[DD-PBE0 on HSE06 geometries] 4H-carborundum in P63mc, (Va_C–Sc_Si) defect complex, 4H polytype, charge 0, spin 1/2, on the hexagonal site of C and the quasi-cubic site of Si, about Cs symmetry, nucleus: Si with 3 C at 1.86 to 1.88 Å, with the most spin (remark: the isotropic part lacks core polarization): isotropic ²⁹Si hyperfine coupling a = -203 MHz, axial ²⁹Si hyperfine coupling b (A∥ = a + 2b) = -40.6 MHz
[r2SCAN] amorphous In-Ga-Zn oxide (In:Ga:Zn = 1:3:2), Ga atom (with a share of the trapped electrons; neighbours O at 1.87, 1.88 and 1.92 Å; nearest metal Ga at 2.39 Å; 1.69 Å from the defect) at an O vacancy (charge 0; the missing O was bonded to 2 Ga and 1 Zn; nearest metals Ga at 1.7 Å, Ga at 1.7 Å, Zn at 2.8 Å, Ga at 3.2 Å and Ga at 3.3 Å) (remark: such values missed their lab check; a learned potential made the glass): quadrupole coupling C_Q of ⁷¹Ga = -22.0 MHz, field-gradient asymmetry η = 0.07
[r2SCAN] tantalum(III) nitride in Fm-3m, isolated [111] wire in vacuum, 0.42 nm in diameter,, 10 atoms per unit cell, composition Ta5N5: mean change in bond length on relaxing from the ideal cut = -8.6 %, largest distance between nuclei across the wire = 3.0 Å
[PBEsol on HSE06 geometries] rutile germanium oxide in P42/mnm, Ru_Ge, charge 0, spin 1, about D2h symmetry, nucleus: Ge with 6 O at 1.86 to 1.92 Å, 2.91 Å from the atom with the most spin, mean of 2 alike (remark: the isotropic part lacks core polarization): isotropic ⁷³Ge hyperfine coupling a = 4.58 MHz, axial ⁷³Ge hyperfine coupling b (A∥ = a + 2b) = 0.08 MHz
[r2SCAN] ferroelectric orthorhombic hafnium dioxide, (H_i–Sr_Hf) defect complex, lowest formation energy configuration for each q (remark: not checked against measurements): transition level above valence band (-1/-3) = 3.29 eV, pressure coefficient of the transition level's height above the valence band (-1/-3) = 8 meV/GPa, pressure coefficient of the transition level's depth below the conduction band (-1/-3) = 3 meV/GPa
[optB88-vdW//rev-vdW-DF2] reaction Rh(cod)(Cp)* → Rh(cyclo[CH2CH2CHCHCH2CHCHCH])(Cp)* + H* on Rh(211) precovered with 7.9 NH per nm², 1.78 nm² cell, cod: 1,5-cyclooctadiene (remark: the same calculation in rev-vdW-DF2 missed its lab check on clean surfaces' barriers; it binds differently on the clean surface): energy of the transition state less that on the clean surface, both relative to the gas = 2.63 eV
[PBEsol (partly with r2SCAN force constants) + T-matrix and Boltzmann transport] β-gallia in C2/m, Bi_Ga, octahedral Ga site, neutral charge state, defect concentration 1 × 10²⁰ cm⁻³, T = 300 K, RTA (remark: the same calculation in r2SCAN missed its lab check): phonon frequency (below which 50% of the heat is carried) = 2.4 THz, phonon mean free path (below which 50% of the heat is carried) = 26 nm
[PBEsol at r2SCAN's lattice] α-Al2O3 in R-3c, Hf on Al's site next to interstitial O, charge +2, C1 symmetry: bond length O-O (at the defect) = 1.386 Å